Computed values

- monoclinic hafnium oxide in P2₁/c, #14, defect pair of N incorporated on the O sublattice and Li in an interstitial position, charge -1, spin 1/2, on the O site with 4 Hf at a mean 2.20 Å, about C1 symmetry, nucleus: Hf with 7 O at 2.11 to 2.26 Å and 1 Li at 2.80 Å, with the most spin: DD-PBE0 on HSE06 geometries (remark: hardly checked against measurements for such a metal; this charge is never the stable one; the orbital term is left out, and may be large; the isotropic part lacks core polarization) isotropic ¹⁷⁷Hf hyperfine coupling a -20.8 MHz, axial ¹⁷⁷Hf hyperfine coupling b (A∥ = a + 2b) 6.87 MHz
- silicon interstitial in amorphous Cu₅₀Zr₅₀, relaxed from the largest voids, site-averaged: r²SCAN (remark: not checked against measurements; a learned potential made the glass) solution energy (against bulk Si) -1.17 eV, solution energy at the easiest hop's saddle (against bulk Si) -0.27 eV
- the gas-phase dissociative electron attachment e⁻ + SnCl2(PMe3) → SnCl(PMe3) + Cl⁻: CCSD(T)//ωB97X-D3(BJ) (remark: not checked against measurements) thermochemical threshold energy at 0 K 0.47 eV
- greenockite (cadmium sulfide), Te incorporated on the S sublattice: HSE06 (remark: a further charge may be stable) only stable charge 0.00 e
- amorphous InGaZnO4 of low density (4.75 g/cm³), O atom (neighbours Ga at 1.82 Å (which has 4 O), Ga at 1.85 Å (4 O), In at 2.15 Å (5 O); 3.75 Å from the defect) at an O vacancy (charge +2; the missing O was bonded to 1 In, 1 Ga and 2 Zn; nearest metals Zn at 1.9 Å, Ga at 2.2 Å, In at 2.6 Å, Zn at 2.7 Å and Zn at 3.0 Å), 1 eV broadening, energy scale calibrated to ZnO's measured peak: r2SCAN with half a core hole (remark: such values missed their lab check; a learned potential made the glass; includes a lasting rearrangement of the glass) onset of the O K-edge absorption (where the cross-section reaches 0.25 Mb) 532.28 eV, centroid of the O K-edge absorption (over 528 to 548 eV) 539.35 eV, peak energy of the O K-edge absorption (1st of 4 peaks) 537.6 eV, peak energy of the O K-edge absorption (2nd of 4 peaks) 539.4 eV, peak energy of the O K-edge absorption (3rd of 4 peaks) 542.5 eV, peak energy of the O K-edge absorption (4th of 4 peaks) 547.0 eV
- amorphous In-Ga-Zn oxide (In:Ga:Zn = 1:3:6), Zn atom (neighbours O at 1.98, 2.02 and 2.04 Å; H at 1.67 Å; nearest metal Zn at 2.86 Å; 1.67 Å from the defect) at an O vacancy holding one H (charge -1; as H on metal; the missing O was bonded to 1 Ga and 3 Zn; nearest metals Zn at 1.5 Å, Ga at 1.7 Å, Zn at 2.0 Å, Zn at 2.3 Å and Ga at 3.4 Å): r²SCAN (remark: not checked against measurements; a learned potential made the glass; metals trap two of the electrons, and in HSE06 such forms are almost never as stable as charge +1; without the cell's charged background, about 0.2 eV higher per unit of positive charge; with the core hole its sign may differ) initial-state Zn 1s binding-energy shift (relative to its element's mean in the defect-free film) 0.70 eV, initial-state Zn 1s binding-energy shift (relative to the same atom without the defect) 0.31 eV
- the reaction SiH3CH3* → CH3* + SiH3* on Si-terminated Mo3Si(110) precovered with 7.4 CH3 per nm², 1.35 nm² cell: rev-vdW-DF2 (remark: this method missed its lab check on clean surfaces' barriers; the layer rearranges into a higher form than its reference, and a lower one may exist; the layer has a lower arrangement that the search missed) activation barrier from the adsorbed reactant 0.87 eV
- gaseous BMe2(NC4H8), name: dimethyl(pyrrolidino)borane: ωB97M-V//ωB97X-D3(BJ) (remark: not checked against measurements) adiabatic ionization energy 8.17 eV